At the r2SCAN meta-GGA level, the (110) surface plane of orthorhombic lanthanum lutetium oxide (space group Pnma, #62) shows an E_surf of 1.44 J/m2.
At the r2SCAN meta-GGA level, the (001) surface plane of monoclinic Mo3Al2Si4 (space group C2, #5) shows an E_surf of 2.13 J/m2.
At the r2SCAN meta-GGA level, the (0001) surface plane of rhombohedral In3Se2S2 (space group R-3m, #166) shows an E_surf of 0.03 J/m2.
At the r2SCAN+rVV10 level, the (310) surface plane of tetragonal V8Sn (space group I4/mmm, #139) shows an E_surf of 2.66 J/m2.
According to r2SCAN meta-GGA, the (101) surface plane of tetragonal Hf4NiIr (space group I422, #97) has an E_surf of 2.02 J/m2.
According to r2SCAN meta-GGA, the (001) surface plane of tetragonal perovskite PbVO3 (remark: may be polar) has an E_surf of 0.66 J/m2.
At the r2SCAN+rVV10 level, the (130) surface plane of orthorhombic Sr2CdP2 (space group Cmc2_1, #36) shows an E_surf of 0.84 J/m2.
According to r2SCAN+rVV10, the (11-2) surface plane of monoclinic Hf2CuGa3 (space group Cm, #8) has an E_surf of 1.93 J/m2.
At the r2SCAN meta-GGA level, the (001) surface of LaMg8Al4 (space group I4/mmm) shows an E_surf of 0.83 J/m2.
According to r2SCAN+rVV10, the (110) surface plane of tetragonal ZnInGaTe4 (space group I-4, #82) has an E_surf of 0.57 J/m2.
At the r2SCAN+rVV10 level, the (123) surface of Na3Cd11 (space group Immm) (remark: perhaps lowered by a distortion) shows an E_surf of 0.63 J/m2.
At the r2SCAN meta-GGA level, the (311) surface plane of cubic Mg6TiO8 (space group Fm-3m, #225) (remark: may be polar) shows an E_surf of 2.04 J/m2.